Computed values

- rutile SnO2, Rh-for-Sn substitution (Rh_Sn), charge 0, spin 1/2, about D2h symmetry, nucleus: Sn with 6 O at 2.05 to 2.10 Å, 3.7 Å from the atom with the most spin, mean of 4 alike: DD-PBE0 on HSE06 geometries N↑ − N↓ in the atom's Voronoi cell -0.001 electrons
- InGaZnO4 (space group P2/m), Co-for-Ga substitution (Co_Ga), Ga and Zn ordered in rows, charge -1, spin 3/2, about Cs symmetry, nucleus: Co with 5 O at 2.00 to 2.26 Å, part of the defect and with the most spin: r2SCAN on HSE06 geometries N↑ − N↓ in the atom's Voronoi cell 2.671 electrons
- monoclinic ZrO2 (space group P21/c), F on O's site next to Si on Zr's site, charge 0, spin 1/2, on the O site with 4 Zr at a mean 2.21 Å, about C1 symmetry, nucleus: Si with 3 O at 1.66 to 1.68 Å, part of the defect and with the most spin: DD-PBE0 on HSE06 geometries (remark: this charge is never the stable one) N↑ − N↓ in the atom's Voronoi cell 0.606 electrons
- rutile TiO2 (space group P42/mnm), Ta on Ti's site, charge 0, spin 1/2, about C2v symmetry, nucleus: Ti with 6 O at 1.86 to 2.03 Å, 2.86 Å from the atom with the most spin, the lower in isotropic coupling's size of 2 such: HSE06 hybrid DFT (remark: the defect's images may have set the spin's place) N↑ − N↓ in the atom's Voronoi cell 0.070 electrons, spin-up minus spin-down s occupation in the atom's PAW sphere 0.001 electrons, Nd↑ − Nd↓ in the atom's PAW sphere 0.070 electrons
- HfSiO4 (space group I41/amd), vanadium (V, which isn't a vacancy) on Hf's site, charge -2, spin 3/2, about C2v symmetry, nucleus: Hf with 8 O at 2.06 to 2.31 Å, 3.44 Å from the atom with the most spin, mean of 2 alike: DD-PBE0 on HSE06 geometries N↑ − N↓ in the atom's Voronoi cell 0.003 electrons
- InP, vacancy-N pair (Vac_In–N_P), charge -2, spin 1/2, about Cs symmetry, nucleus: P with 3 In at 2.55 to 2.56 Å, with the most spin: r2SCAN on HSE06 geometries N↑ − N↓ in the atom's Voronoi cell 0.720 electrons
- GaAs, vanadium-for-Ga substitution, charge 0, spin 1, about Td symmetry, nucleus: V with 4 As at 2.47 Å, part of the defect and with the most spin: DD-PBE0 on HSE06 geometries N↑ − N↓ in the atom's Voronoi cell 2.114 electrons
- Si, H-Se pair (H_i–Se_Si), charge 0, spin 1/2, about C3v symmetry, nucleus: Si with 4 Si at 2.35 to 2.36 Å, 3.86 Å from the atom with the most spin, mean of 3 alike: DD-PBE0 on HSE06 geometries (remark: the cell is far too small for this state) N↑ − N↓ in the atom's Voronoi cell 0.009 electrons
- ferroelectric orthorhombic HfO2, Ta-N pair (Ta_Hf–N_O), charge +1, spin 1/2, on the O site with 3 Hf at a mean 2.10 Å, about C1 symmetry, nucleus: Ta with 1 N at 2.00 Å and 6 O at 2.02 to 2.15 Å, part of the defect, 2.0 Å from the atom with the most spin: HSE06 hybrid DFT (remark: the electron may be partly the host's own) N↑ − N↓ in the atom's Voronoi cell -0.011 electrons, spin-up minus spin-down s occupation in the atom's PAW sphere -0.020 electrons, Nd↑ − Nd↓ in the atom's PAW sphere -0.014 electrons, atomic f spin population ρf (PAW sphere) 0.005 electrons
- ordered Hf0.5Zr0.5O2 (space group Pc), C-C pair (C_O–C_O), polar orthorhombic phase, Hf and Zr in alternate (001) planes, charge +1, spin 1/2, on the O site with 2 Hf and 2 Zr at a mean 2.19 Å and the O site with 2 Hf and 2 Zr at a mean 2.19 Å, about C1 symmetry, nucleus: Zr with 6 O at 1.97 to 2.43 Å and 2 C at 2.28 to 2.32 Å, 2.28 Å from the atom with the most spin: DD-PBE0 on HSE06 geometries (remark: this charge is never the stable one) N↑ − N↓ in the atom's Voronoi cell 0.121 electrons
- β-Si3N4, Si-B pair (Si_N–B_Si), charge +1, spin 1/2, on the N site with 3 Si at a mean 1.73 Å, about C1 symmetry, nucleus: Si with 3 N at 1.71 to 1.72 Å and 1 Si at 2.21 Å, 2.21 Å from the atom with the most spin: HSE06 hybrid DFT N↑ − N↓ in the atom's Voronoi cell 0.030 electrons, spin-up minus spin-down s occupation in the atom's PAW sphere 0.003 electrons, PAW-sphere p spin population of the atom 0.010 electrons, Nd↑ − Nd↓ in the atom's PAW sphere 0.003 electrons
- zinc-blende SiGe (space group F-43m), Co on Si's site, an ordered alloy, charge 0, spin 1/2, about C3v symmetry, nucleus: Ge with 3 Si at 2.39 to 2.41 Å and 1 Co at 2.40 Å, 2.4 Å from the atom with the most spin, mean of 3 alike: PBEsol on HSE06 geometries (remark: another electronic state than HSE06's; may be spin-contaminated) N↑ − N↓ in the atom's Voronoi cell -0.006 electrons
- alpha-Al2O3, Si-Cl pair (Si_Al–Cl_O), charge +1, spin 1/2, about C1 symmetry, nucleus: Si with 3 O at 1.68 to 1.73 Å and 1 Cl at 2.38 Å, part of the defect and with the most spin: DD-PBE0 on HSE06 geometries (remark: this charge is never the stable one) N↑ − N↓ in the atom's Voronoi cell 0.524 electrons
- rutile GeO2 (space group P42/mnm), Au on Ge's site, charge 0, spin 1/2, about C2h symmetry, nucleus: Au with 6 O at 1.96 to 2.10 Å, part of the defect and with the most spin: PBEsol on HSE06 geometries N↑ − N↓ in the atom's Voronoi cell 0.408 electrons
- monoclinic Ga2O3, Li-for-Ga substitution (Li_Ga), charge +1, spin 3/2, on the Ga site with 4 O at a mean 1.84 Å, about Cs symmetry, nucleus: Ga with 4 O at 1.82 to 1.89 Å, 3.54 Å from the atom with the most spin, mean of 2 alike: DD-PBE0 on HSE06 geometries (remark: the ground state is unsure) N↑ − N↓ in the atom's Voronoi cell -0.006 electrons
- wurtzite GaN (space group P63mc), Ca on Ga's site, charge +1, spin 1, about Cs symmetry, nucleus: Ga with 4 N at 1.94 to 1.95 Å, 4.68 Å from the atom with the most spin, mean of 2 alike: PBEsol on HSE06 geometries N↑ − N↓ in the atom's Voronoi cell 0.002 electrons